DFT results

ordered GaP₀.₅As₀.₅ (C2, No. 5) by PBE -> cell length a 5.622 Å, cell length b 16.86 Å, unit cell dimension c 5.624 Å
ordered NiGe₀.₅Si₀.₅, (100) surface slab, approximately 9 Å thick, with Pd on the outermost Ge sites by PBE+rVV10L -> calculated electronic band gap 0.0 eV
K2O (P-3), Cl substituting for O (6-fold site), 1 in 9 by PBE -> substitution energy E_sub 0.0 eV
VO₂, (100) surface slab, with a thickness of about 11 Å by PBE -> electron work function 5.6 eV
GaAlN2 (R3m), (11-20) surface, 7.8 Å film by HSE06@PBE -> ionisation energy 6.5 eV
TaScO₄(100) surface (Cmmm, No. 65), thickness t = 6.7 Å by PBE -> EA 5.6 eV
alpha-HfNBr, neutral bromine-site vacancy (VBr), 24-atom simulation cell by HSE06 -> calculated width of the largest electronic gap close to EF 2.026 eV, calculated energy of the lowest unoccupied state relative to the highest occupied state 0.788 eV, total magnetic moment per cell 1 μB, largest local spin magnetic moment μ_spin 0.166 μB
Sb6STe8 (P-1), neutral Sb vacancy (next to 2 S and 4 Te), 30-atom cell, from the pure elements by PBE+D3(BJ) (remark: doubtful) -> formation energy 1.6 eV
ordered Sn₀.₅Si₀.₅O₂, (010) surface slab, ~10 Å thick ({110} of the parent tetragonal lattice), outermost O replaced by Se by PBEsol -> electron work function 5.3 eV
orthorhombic tridymite (SiO₂) (C222₁, No. 20), (110) surface, thickness t = 4.4 Å by SCAN -> ionisation energy 8.8 eV [lab value: SiO2 (amorphous): ionisation energy = 9.4 eV]
ordered Hf₀.₅Ti₀.₅Si(100) surface (Pmn2₁, No. 31), thickness t = 5.6 Å by PW91 -> electron work function 4.0 eV
NiCoSi₂(010) surface (Pmc2₁, No. 26), thickness t = 11.6 Å by PBE -> electron work function 4.2 eV
GeSb₂Te₄ (R3m, No. 160), two-dimensional crystal, 1 ML by rev-vdW-DF2 (remark: doubtful) -> EA 4.4 eV
TiSi, (100) surface slab, approximately 13 Å thick, with Cu on the outermost Si sites by PBEsol -> calculated electronic band gap 0.0 eV
Al₂GaIn₂As₅ (R3m, No. 160) by PET-OMAD-S+D3(BJ) (machine-learned potential) (remark: without LO-TO splitting) -> highest-frequency Γ mode without LO–TO splitting 374 1/cm
ordered AlP₀.₆As₀.₄ (R3m, No. 160) by MACE-MPA-0 (machine-learned potential) (remark: without LO-TO splitting) -> highest-frequency Γ mode without LO–TO splitting 435 1/cm
Zr3WRu2Si3 (Amm2) by PBE -> V/N 16 Å³ per atom
AlBP₂(100) surface (C2/m, No. 12), thickness t = 5.9 Å by PBE (remark: doubtful) -> electron work function 4.8 eV
zinc-blende AlP (F-43m), Zn substituting for Al, 1 in 27 by SevenNet-0 (machine-learned potential) -> substitution energy E_sub 0.8 eV
rock salt CsCl(110) surface, thickness t = 9.7 Å by HSE06 -> calculated electronic band gap 5.4 eV [lab value: bulk CsCl (Pm-3m): band gap = 8.1 eV]
SnCdLa₂O₆ (P2₁/c, No. 14) by PBE (remark: doubtful: it includes the strain energy of another functional's geometry) -> formation energy -2.4 eV per atom
ordered PtGe₀.₅Si₀.₅(010) surface (P2₁/m, No. 11), thickness t = 5.5 Å by PBEsol -> electron work function 4.8 eV
ordered Al₀.₇₅In₀.₂₅N(010) surface (Cm, No. 8), thickness t = 4.8 Å by HSE06 -> EA 3.7 eV
ZnLiPS₄(100) surface (I-4, No. 82), thickness t = 5.7 Å by HSE06@PBE -> ionisation energy 7.1 eV
Co₂Rh(10-10) surface (P-3m1, No. 164), thickness t = 11.3 Å by PET-OMat-S (machine-learned potential) -> specific surface energy 2.3 J/m2
PdPt7GeSi7 (P1) by PBEsol -> average bond length from Pd to its 10 closest atoms 2.674 Å
Cd₂PCl (P3m1, No. 156), bismuth substituting for cadmium (BiCd) (3-fold site), with 5.56% bismuth by PBE+D3(BJ) -> cell length a 4.287 Å, unit cell dimension c 7.012 Å, average of the 3 shortest interatomic distances from the doping site 2.638 Å, volumetric strain based on volume per atom 0.971 %
Si₂CN₄(100) surface (Aea2, No. 41), thickness t = 13.8 Å by HSE06@PBE -> calculated minimum vertical band gap 5.155 eV
wurtzite GaN (P63mc), (10-10) surface, 5.6 Å film by HSE06@PBE -> calculated electronic band gap 3.0 eV [lab value: bulk GaN (P63mc): band gap = 3.39 eV (300 K)]
MoTiS₂Se₂ (P3m1, No. 156), neutral molybdenum-site vacancy (VMo) (next to 3 S and 3 Se), pure-element reservoirs, 36-atom supercell by PBE+D3(BJ) -> formation energy 5.7 eV
Al₃In₃PAs₅ (P3m1, No. 156), neutral arsenic-on-indium antisite defect (AsIn) (site 3 of 3), pure-element reservoirs, 36-atom supercell by LDA -> formation energy 1.5 eV
L12 MnNi3 (Pm-3m), (111) surface, 4.0 Å film by PBEsol -> specific surface energy 2.4 J/m2